Simulation summary

Task: estimate the HSE06 result for a neutral Ca vacancy (4-fold site) in Ca3Pd2 (space group P4/mbm) (30-atom cell).
Answer: density of states within about 0.4 eV of the Fermi level 0.393 states/eV per atom

Task: estimate the PET-OMat-S (machine-learned potential) result for the (010) facet of Ti<sub>4</sub>FeNi (space group Cmmm) (film thickness 14.3 Å).
Answer: surface energy 1.78 J/m²

Q: What does BLYP give for a gold-for-zinc substitution (Au<sub>Zn</sub>) (site 1 of 2) in Ca<sub>2</sub>Zn<sub>2</sub>As<sub>3</sub> (space group P-1) (1/8 substitution)?
A: The calculated widest gap near the Fermi level is 0.283 eV and the calculated gap between filled and empty levels is 0.000 eV.

Task: estimate the MACE-MPA-0 (machine-learned potential) result for a hafnium-for-niobium substitution (Hf<sub>Nb</sub>) in NbPd<sub>2</sub>Al<sub>3</sub> (space group P4/mmm) (1/4 substitution).
Answer: substitution energy -0.32 eV

Task: estimate the r2SCAN result for the (100) facet of SrMgPdSi<sub>2</sub> (space group I-4m2) (film thickness 8.5 Å).
Answer: mean distance to the nearest neighbour 2.594 Å, distance between the film's outermost nuclei 6.523 Å and shortest distance between two atoms 2.303 Å

Q: What does PBEsol give for the (010) facet of KHO (space group P2<sub>1</sub>/c) (film thickness 7.9 Å)?
A: The calculated band gap is 2.89 eV.

Q: What does r2SCAN give for a germanium-for-nitrogen substitution (Ge<sub>N</sub>) in CuPN<sub>2</sub> (space group I-42d) (1/16 substitution)?
A: The lattice constant c is 7.806 Å, the mean distance from the doped site to its 2 nearest neighbours is 2.166 Å and the change in volume per atom is 5.995 %.

Q: What does r2SCAN give for a neutral nitrogen vacancy defect (v<sub>N</sub>) (site 1 of 3) in Hf<sub>5</sub>TiN<sub>5</sub> (space group C2/m) (supercell size: 33 atoms)?
A: The density of states within about 0.4 eV of the Fermi level is 0.408 states/eV per atom.

Task: estimate the LDA result for a (110) film of CaZnIn4 (about 13 Å thick (on the ordered crystal's own axes), with Li for the outermost Ca).
Answer: work function 3.95 eV

Q: What does r2SCAN give for a titanium-for-vanadium substitution (Ti<sub>V</sub>) in K<sub>2</sub>H<sub>2</sub>VOF<sub>5</sub> (space group C2/c) (1/4 substitution)?
A: The net spin moment of the cell is 7 μB and the largest spin moment on one atom is 1.650 μB.

Q: What does PET-MAD-S 1.6 (machine-learned potential) give for Sr3LaMgIn3 (space group R3m)?
A: The bulk modulus is 32 GPa.

Q: What does HSE06 give for the (010) facet of SrInClBr<sub>2</sub> (space group P2<sub>1</sub>/m) (film thickness 7.1 Å)?
A: The surface energy is 0.17 J/m².

Q: What does WC give for Zr2VFe3 (space group P63/mmc) (remark: doubtful)?
A: The magnetic moment is 0.55 μB per atom.

Q: What does vdW-DF-cx give for a neutral chlorine vacancy defect (v<sub>Cl</sub>) in CoTcCl<sub>6</sub> (space group P-31m) (supercell size: 24 atoms) (remark: doubtful: the moment doesn't fit the electron count, so bands are partly filled on this k-mesh)?
A: The net spin moment of the cell is 10.68 μB and the largest spin moment on one atom is 2.288 μB.

Task: estimate the MACE-MPA-0 (machine-learned potential) result for the (100) facet of ZrTiCu (space group P4/nmm) (film thickness 6.1 Å).
Answer: surface energy 1.81 J/m²

Task: estimate the SOGGA result for the (110) facet of VCrFe<sub>2</sub> (space group F-43m) (film thickness 6.0 Å) (remark: doubtful).
Answer: density of states within about 0.2 eV of the Fermi level 1.042 states/eV per atom, spin polarisation near the Fermi level -0.02 % and largest spin moment on one atom 2.010 μB